Calculated properties

In experiments on Na (bcc, Im-3m), the plasma energy is 5.71 eV (optical). DFT (r2SCAN) gives 9R Na (R-3m) a plasma frequency of 6.19 eV, a rms Fermi velocity of 11.1 ×10⁵ m/s, a resistivity times mean free path of 14.3 ×10⁻¹⁶ Ω m², a lowest plasma frequency of 6.19 eV, a highest plasma frequency of 6.21 eV and a resistivity times mean free path along best axis of 14.2 ×10⁻¹⁶ Ω m².
DFT (r2SCAN) gives Y4SbS2 (Cmcm) a plasma frequency of 2.17 eV, a rms Fermi velocity of 3.83 ×10⁵ m/s, a resistivity times mean free path of 41.9 ×10⁻¹⁶ Ω m², a lowest plasma frequency of 1.72 eV, a highest plasma frequency of 2.59 eV and a resistivity times mean free path along best axis of 32.1 ×10⁻¹⁶ Ω m².
DFT (r2SCAN) predicts that orthorhombic YMgCo$_{2}$Ni$_{2}$ (Imm2) has a plasma frequency of 3.32 eV, a rms Fermi velocity of 3.79 ×10⁵ m/s, a resistivity times mean free path of 19.7 ×10⁻¹⁶ Ω m², a lowest plasma frequency of 3.13 eV, a highest plasma frequency of 3.52 eV and a resistivity times mean free path along best axis of 16.5 ×10⁻¹⁶ Ω m².
DFT (r2SCAN) gives monoclinic Ag$_{3}$Bi$_{4}$S$_{8}$ (C2/m) a plasma frequency of 2.19 eV, a rms Fermi velocity of 3.77 ×10⁵ m/s, a resistivity times mean free path of 40.2 ×10⁻¹⁶ Ω m², a lowest plasma frequency of 1.91 eV, a highest plasma frequency of 2.40 eV and a resistivity times mean free path along best axis of 35.0 ×10⁻¹⁶ Ω m².
DFT (r2SCAN) predicts that tetragonal Ca$_{2}$CoIr$_{3}$Ga$_{4}$ (P-4m2) has a plasma frequency of 2.95 eV, a rms Fermi velocity of 3.52 ×10⁵ m/s, a resistivity times mean free path of 21.6 ×10⁻¹⁶ Ω m², a lowest plasma frequency of 1.99 eV, a highest plasma frequency of 3.32 eV and a resistivity times mean free path along best axis of 17.3 ×10⁻¹⁶ Ω m².
DFT (r2SCAN) predicts that Fe2Rh5Cu (I4/mmm) has a plasma frequency of 5.34 eV, a rms Fermi velocity of 4.82 ×10⁵ m/s, a resistivity times mean free path of 8.98 ×10⁻¹⁶ Ω m², a lowest plasma frequency of 5.04 eV, a highest plasma frequency of 5.49 eV and a resistivity times mean free path along best axis of 8.55 ×10⁻¹⁶ Ω m².
DFT (r2SCAN) predicts that monoclinic Zr$_{2}$B (C2/m) has a plasma frequency of 2.31 eV, a rms Fermi velocity of 3.00 ×10⁵ m/s, a resistivity times mean free path of 29.3 ×10⁻¹⁶ Ω m², a lowest plasma frequency of 1.73 eV, a highest plasma frequency of 2.63 eV and a resistivity times mean free path along best axis of 23.1 ×10⁻¹⁶ Ω m².
DFT (r2SCAN) gives orthorhombic Y$_{5}$IrAu$_{2}$ (Pbam) a plasma frequency of 2.15 eV, a rms Fermi velocity of 2.32 ×10⁵ m/s, a resistivity times mean free path of 28.9 ×10⁻¹⁶ Ω m², a lowest plasma frequency of 1.77 eV, a highest plasma frequency of 2.72 eV and a resistivity times mean free path along best axis of 23.2 ×10⁻¹⁶ Ω m².